DFT (LDA) run on monolayer GeS (SnS type), structure relaxed starting from a polar configuration (remark: not checked against measurements) finished: unit-cell length along the armchair direction = 3.965 angstrom, lattice constant along the zigzag direction = 3.715 angstrom, thickness t between the top and bottom planes of atoms = 2.41 angstrom, polar displacement of the metal atoms along the armchair direction = 0.320 angstrom, in-plane 2D polarization = 357 pC/m, metal-ion effective charge averaged over its polar off-centering = 5.1 e
optB88-vdW//rev-vdW-DF2 run on CHCHCHCCCHO on the (101̄1) surface of ruthenium (remark: the same calculation in rev-vdW-DF2 missed its lab check) finished: E_form (ref. CH₄(g), H₂O(g), H₂(g)) = 4.91 eV
transition-state theory on r²SCAN+rVV10 (no better than guessing on published processes) run on clean Mo(110) compared with amorphous SiO₂ with an OH density of 4.1 nm⁻², initial uptake of MoCl5 after the inhibitor 2,2,6,6-tetramethyl-3,5-heptanedione (enol) (100 Pa; a full layer wherever it stays), precursor gas at 10 Pa (remark: this method missed its lab check on sticking probabilities; first steps on ideal surfaces, not a film's selectivity; one patch of a glass that a learned potential made; the slab has a lower form; this approach missed its lab check on selectivity; uptake on Mo(110) may be too high; uptake on SiO2 may be too low) finished: decadic logarithm of the uptake rate ratio r(Mo(110))/r(SiO₂) at 250 °C = 9.4, decadic logarithm of the uptake rate ratio r(Mo(110))/r(SiO₂) at 400 °C = 8.6, decadic logarithm of the uptake rate ratio r(Mo(110))/r(SiO₂) at 550 °C = 8.0
DFT-r2SCAN run on HfSiTe (P4/nmm) (remark: without dispersion, so weakly bound layers or chains may lie too far apart) finished: lattice constant a = 3.653 angstrom, lattice parameter c = 10.330 angstrom [experimental value: a = 3.67, c = 9.73 Å]
PBEsol on HSE06 geometries run on HfSiO4 (I41/amd), interstitial H, charge 0, spin 1/2, about C2 symmetry, nucleus: H with 2 Si at 1.91 Å and 4 O at 1.92 to 2.04 Å, part of the defect and with the most spin (remark: this charge is never the stable one) finished: isotropic ¹H HFCC a_iso = 1083 MHz, axial component b of the ¹H hyperfine tensor (with A∥ = a + 2b) = -5.73 MHz, spin-up minus spin-down electron count in the atom's Voronoi cell = 0.538 electrons
PBEsol at r²SCAN's lattice run on sapphire (aluminium oxide), complex formed by a calcium-for-aluminum substitution and a carbon-for-aluminum substitution, charge state -2, C1 symmetry finished: shortest C–O bond length at the defect = 1.315 angstrom
unimolecular rate theory on PBE0-D3(BJ) run on gaseous Ru(chd)(CO)3, 10 Pa in 100 Pa of N2, chd: 1,3-cyclohexadiene (remark: the same calculation in ωB97M-V missed its lab check on main-group rates; faster routes may be missing) finished: log10 of an upper bound on the total one-step unimolecular decomposition rate in s⁻¹ at 100 °C = -6.4, log10 of an upper bound on the total one-step unimolecular decomposition rate in s⁻¹ at 200 °C = -1.1, log10 of an upper bound on the total one-step unimolecular decomposition rate in s⁻¹ at 300 °C = 2.3, log10 of an upper bound on the total one-step unimolecular decomposition rate in s⁻¹ at 400 °C = 4.6, minimum possible temperature for the overall single-step unimolecular decomposition rate to reach 0.01 s⁻¹ = 180 °C
PBE0-D3(BJ) on r²SCAN+rVV10 geometries run on amorphous AlN, one Ar atom, at one cell's bottleneck, in a ring of 5 Al and 5 N atoms, centred 1.34 Å from the nearest atom of the undisturbed glass, closest contact Ar to Al 2.21 Å (remark: not checked against measurements; a learned potential made the glass; bonds of the glass change; a lower path may be missing) finished: overall permeation barrier along the optimal minimum-energy path (MEP) through the glass, referenced to the isolated gas species = 7.03 eV, energy barrier for diffusion along the easiest path through the glass (highest point minus lowest-energy site) = 5.02 eV
RPBE//rev-vdW-DF2 run on surface reaction cyclo[CH₂CH₂CH₂CH₂CH₂CH₂CHCH](ads) → cyclo[CH₂CH₂CH₂CHCH₂CH₂CHCH](ads) + H(ads) on Ir(211) finished: activation energy from the adsorbed reactant = 1.13 eV, apparent activation energy relative to the gas-phase reactant = 0.01 eV
r²SCAN + SOC run on orthorhombic CaIrSn₂ (Cmcm), r2SCAN-relaxed structure, a < c < b finished: Sharvin conductance per unit area through the (001) plane = 0.327 ×10¹⁵ S/m², Sharvin conductance per unit area through the (100) plane = 0.427 ×10¹⁵ S/m², Sharvin conductance per unit area through the (010) plane = 0.272 ×10¹⁵ S/m², Sharvin conductance per unit area through the (110) plane = 0.409 ×10¹⁵ S/m², Sharvin conductance per unit area through the (101) plane = 0.415 ×10¹⁵ S/m², Sharvin conductance per unit area through the (011) plane = 0.325 ×10¹⁵ S/m²
transition-state theory on optB88-vdW//r²SCAN+rVV10 run on bare Mo(110), dicarbonyl(methylcyclopentadienyl)(nitrosyl)molybdenum adsorbed on a full inhibitor layer of acetic acid (bound by AcOH → C2H3O* + O* + ½ H2; 3.9 per nm²), less one molecule per cell,, 1.54 nm² cell, gas at 10 Pa (remark: not checked against measurements; with estimated vibrations) finished: log10 of the equilibrium fractional coverage of the molecular (non-dissociated) precursor state at 250 °C, ignoring its reactions = 0.0
HSE06 ΔSCF on r²SCAN geometries run on amorphous phase of In-Ga-Zn-O with 1:3:2 cation stoichiometry, In atom (neighbours O at 2.08, 2.11, 2.11, 2.15 and 2.20 Å; nearest metal In at 3.21 Å), defect-free, melt-quenched sample 7 (remark: not checked against measurements; a learned potential made the glass) finished: In 3d chemical shift in binding energy, referenced to the average of all In sites in the defect-free film = -0.46 eV
DFT-r2SCAN run on wurtzite AlN with Be on 18.8% of the cation sites and compensating vacancies on 6.25% of the N sites, relaxed lattice parameters and positions (zero stress), one Al₃₉Be₉N₄₅ SQS, no configurational averaging (remark: the same calculation in r2SCAN+rVV10 missed its lab check) finished: basal-plane high-frequency permittivity ε_∞,11, 3 ∥ c = 4.15, ε∞ (E ∥ c) = 4.34
ωB97M-V//ωB97X-D3(BJ) run on gaseous Ga(C5Me5), name: (pentamethylcyclopentadienyl)gallium (remark: not checked against measurements) finished: vertical ionisation energy (VIE) = 7.68 eV
r²SCAN+rVV10 run on BaZrO₃ (perovskite, 8 f.u. cell, 4 Ca in place of Ba), one quasi-random cell, stress-free, space group Pm (remark: not checked against measurements) finished: average length of the bonds to barium = 2.822 angstrom, shortest Ba bond length = 2.603 angstrom, effective coordination number of Ba = 9.6, max. Ba displacement from ideal site = 0.12 angstrom, average length of the bonds to calcium = 2.495 angstrom, shortest Ca bond length = 2.392 angstrom
DFT-PBEsol run on single Rh vacancy at the mixed Rh/Si-terminated RhSi(101) surface (MnP type), surface atoms displaced to the lowest-energy structure found in the as-cut cell (remark: not checked against measurements) finished: effective formation energy E_f,eff at T = 300 °C, referenced to the stoichiometric bulk = 1.25 eV